First-principles data

Q: What does DFT-LDA give for tetragonal P42/nmc ZrO$_2$ with Ba substituting 3.12% of the cation sites and charge-compensating vacancies on 1.56% of the O sites (lattice-matched to the polar phase's (001) plane under 0% biaxial strain, own minimum-energy orientation, cation disorder from a single Zr$_{31}$BaO$_{63}$ SQS) (remark: not checked against measurements)?
A: The mean electronic dielectric constant is 5.49.

Task: estimate the DFT (PBEsol) result for polar orthorhombic Hf$_{0.5}$Zr$_{0.5}$O$_2$ (space group Pca2_1) with 12.5% of the cations replaced by Nb and 6.25% of the anions replaced by N (stress-free, Hf$_{14}$Zr$_{14}$Nb$_4$O$_{60}$N$_4$ SQS supercell, one configuration) (remark: not checked against measurements).
Answer: mean electronic dielectric constant 5.85

Q: What does HSE06 hybrid DFT give for P42/nmc tetragonal ZrO$_2$ containing 12.5% silicon on the metal sites (stress-free, Zr$_{28}$Si$_4$O$_{64}$ SQS supercell, one configuration) (remark: not checked against measurements; the tetragonal cell is distorted, and is tetragonal only on average)?
A: The mean electronic dielectric constant is 4.49.

Task: estimate the DFT (PBEsol) result for P42/nmc tetragonal ZrO$_2$ containing 6.25% silicon on the metal sites (lattice-matched to the polar phase's (111) plane under +3% biaxial strain, own minimum-energy orientation, cation disorder from a single Zr$_{30}$Si$_2$O$_{64}$ SQS) (remark: not checked against measurements; the tetragonal cell is distorted, and is tetragonal only on average).
Answer: mean electronic dielectric constant 5.34

Task: estimate the DFT-LDA result for monoclinic (P21/c) HfO2 with Al on 12.5% of the cation sites and compensating vacancies on 3.12% of the O sites, with the dopants clustered on neighbouring sites (no applied stress or strain, modeled with a Hf$_{28}$Al$_4$O$_{62}$ cell) (remark: not checked against measurements).
Answer: mean electronic dielectric constant 4.77

Task: estimate the HSE06 hybrid DFT result for tetragonal (P42/nmc) HfO$_2$ co-doped with La on 6.25% and Al on 6.25% of the cation sites, with compensating vacancies on 3.12% of the O sites (stress-free, Hf$_{28}$La$_2$Al$_2$O$_{62}$ SQS supercell, one configuration) (remark: not checked against measurements; the tetragonal cell is distorted, and is tetragonal only on average).
Answer: mean electronic dielectric constant 4.33

Q: What does DFT-LDA give for t-phase (P42/nmc) Hf$_{0.5}$Zr$_{0.5}$O$_2$ with an uncompensated O-vacancy concentration of 3.12% of O sites (lattice-matched to the polar phase's (111) plane under 0% biaxial strain, own minimum-energy orientation, cation disorder from a single Hf$_{16}$Zr$_{16}$O$_{62}$ SQS) (remark: not checked against measurements)?
A: The mean electronic dielectric constant is 5.97.

Task: estimate the r2SCAN meta-GGA result for monoclinic HfO$_2$ of space group P21/c doped with La (6.25% of cation sites) and Gd (6.25% of cation sites), compensated by vacancies on 3.12% of O sites (stress-free, Hf$_{28}$La$_2$Gd$_2$O$_{62}$ SQS supercell, one configuration) (remark: not checked against measurements).
Answer: mean electronic dielectric constant 4.50

Q: What does DFT (PBEsol) give for polar orthorhombic Hf$_{0.5}$Zr$_{0.5}$O$_2$ with Ce substituting for 6.25% of the cations (stress-free, Hf$_{15}$Zr$_{15}$Ce$_2$O$_{64}$ SQS supercell, one configuration) (remark: not checked against measurements)?
A: The mean electronic dielectric constant is 5.50.

Task: estimate the r2SCAN+rVV10 result for tetragonal (P42/nmc) ZrO2 with Ca on 3.12% of the cation sites and compensating vacancies on 1.56% of the O sites (clamped to the polar phase's (111) plane at +2% biaxial strain, in its own lowest orientation, one quasi-random Zr31CaO63 cell) (remark: not checked against measurements; the tetragonal cell is distorted, and is tetragonal only on average).
Answer: mean electronic dielectric constant 4.99

Task: estimate the DFT-LDA result for ZrO$_2$, tetragonal, S.G. P42/nmc, cation sites 3.12% Gd and 3.12% Ta (stress-free, Zr$_{30}$GdTaO$_{64}$ SQS supercell, one configuration) (remark: not checked against measurements).
Answer: mean electronic dielectric constant 5.59

Q: What does r2SCAN+rVV10 give for tetragonal (P42/nmc) HfO2 with In on 3.12% of the cation sites and Ta on 3.12% of the cation sites (stress-free, one quasi-random Hf30InTaO64 cell) (remark: not checked against measurements; the cell is held, and may deform if free)?
A: The mean electronic dielectric constant is 4.77.